DFT results

InGaZnO₄ in the amorphous phase, O atom (bonded to 1 Ga and 2 Zn; 3.42 Å from the defect) at interstitial H (charge -1; as H on metal; nearest metals Zn at 1.7 Å, Ga at 1.7 Å, Zn at 2.7 Å, Ga at 3.2 Å and Ga at 3.2 Å); HSE06 on r2SCAN geometries (remark: such values missed their lab check; a learned potential made the glass; usually not the lowest form at this charge); quadrupole coupling C_Q of ¹⁷O: 5.58 MHz